Calculated properties

Formula & Theory & Remark & Result \\
\hline
polonium dioxide (111) [Fm$\bar{3}$m] covered by silver(111) [Fm$\bar{3}$m] & r²SCAN+rVV10 & this method failed a lab check: work of separation & interface separation energy 0.765 J/m^2 \\
silicon(110) [Fd$\bar{3}$m] covered by potassium magnesium fluoride (110) [Pm$\bar{3}$m], lattice match 4 & r²SCAN+rVV10 & - & interface separation energy 0.979 J/m^2; shortest interfacial contact distance 1.82 Å; interfacial dipole shift -1.49 eV \\